Computed values

According to r2SCAN on PBEsol geometries, sulfur atoms randomly occupying nitrogen lattice sites in HfN (space group Fm-3m, #225) (24% of N sites, equivalent to 12.0 per 100 total lattice sites) has an approximate relative contribution of hafnium to the PDOS at EF of 85 %, an approximate relative contribution of nitrogen to the PDOS at EF of 12 % and an approximate relative contribution of sulfur to the PDOS at EF of 3 %.
According to r2SCAN on PBEsol geometries, iridium atoms randomly occupying silicon lattice sites in IrSi (space group Pnma, #62) (24% of Si sites, equivalent to 12.0 per 100 total lattice sites) (remark: many defects may have changed form on relaxing; a cell changed shape, which a film might not allow) has an approximate relative contribution of silicon to the PDOS at EF of 5 % and an approximate relative contribution of iridium to the PDOS at EF of 95 %.
According to r2SCAN on PBEsol geometries, phosphorus atoms randomly occupying ruthenium lattice sites in Ru (space group P6_3/mmc, #194) (concentration of 12.0 per 100 host sites) has an approximate relative contribution of ruthenium to the PDOS at EF of 99 % and an approximate relative contribution of phosphorus to the PDOS at EF of 1 %.
At the r2SCAN on PBEsol geometries level, Mo54Si36O10 with an amorphous structure (rapidly cooled from the liquid state) (remark: a learned potential made the glass) shows an approximate fraction of the projected DOS at the Fermi energy on Mo atoms of 94 %, an approximate fraction of the projected DOS at the Fermi energy on Si atoms of 4 % and an approximate fraction of the projected DOS at the Fermi energy on O atoms of 2 %.
At the r2SCAN on PBEsol geometries level, randomly placed Ti atoms on Si sites in TiSi (space group Pnma) (3.1 per 100 lattice sites, or 6% of the Si sites) (remark: run without spin, though such a defect may be magnetic) shows an approximate relative contribution of titanium to the PDOS at EF of 96 % and an approximate relative contribution of silicon to the PDOS at EF of 4 %.
According to r2SCAN on PBEsol geometries, atomic site-swapping disorder in Al3Ni2 (space group P-3m1, #164) (degree of long-range order η = 0.90, 1 for perfect order, 0 for a random alloy) has an approximate relative contribution of aluminum to the PDOS at EF of 14 % and an approximate relative contribution of nickel to the PDOS at EF of 86 %.
According to r2SCAN on PBEsol geometries, randomly distributed H interstitials in MoSi2 (space group I4/mmm, #139) (concentration of 3.2 per 100 host sites) has an approximate relative contribution of molybdenum to the PDOS at EF of 81 %, an approximate relative contribution of silicon to the PDOS at EF of 19 % and an approximate relative contribution of hydrogen to the PDOS at EF of 0.0 %.
According to r2SCAN on PBEsol geometries, hydrogen atoms randomly occupying nitrogen lattice sites in Mo2N (space group I4_1/amd, #141) (9% of N sites, equivalent to 3.1 per 100 total lattice sites) (remark: the perfect host distorts too; even the perfect host changes shape in PBEsol, so it may not keep this structure) has an approximate relative contribution of molybdenum to the PDOS at EF of 96 %, an approximate relative contribution of nitrogen to the PDOS at EF of 4 % and an approximate relative contribution of hydrogen to the PDOS at EF of 0.0 %.
At the r2SCAN on PBEsol geometries level, carbon atoms randomly occupying nitrogen lattice sites in Ta2N (space group P-3m1, #164) (9% of N sites, equivalent to 3.0 per 100 total lattice sites) shows an approximate relative contribution of tantalum to the PDOS at EF of 95 %, an approximate relative contribution of nitrogen to the PDOS at EF of 5 % and an approximate relative contribution of carbon to the PDOS at EF of 0.0 %.
At the r2SCAN on PBEsol geometries level, randomly placed interstitial B atoms in Al (space group Fm-3m) (2.9 per 100 lattice sites) shows an approximate relative contribution of aluminum to the PDOS at EF of 95 % and an approximate relative contribution of boron to the PDOS at EF of 5 %.
At the r2SCAN on PBEsol geometries level, CaSi with an amorphous structure (rapidly cooled from the liquid state) (remark: a learned potential made the glass) shows an approximate fraction of the projected DOS at the Fermi energy on Ca atoms of 45 % and an approximate fraction of the projected DOS at the Fermi energy on Si atoms of 55 %.
According to r2SCAN on PBEsol geometries, a random distribution of tantalum vacancies in TaN (space group Fm-3m, #225) (12% of Ta sites, equivalent to 5.8 per 100 total lattice sites) (remark: the perfect host distorts too) has an approximate relative contribution of tantalum to the PDOS at EF of 85 % and an approximate relative contribution of nitrogen to the PDOS at EF of 15 %.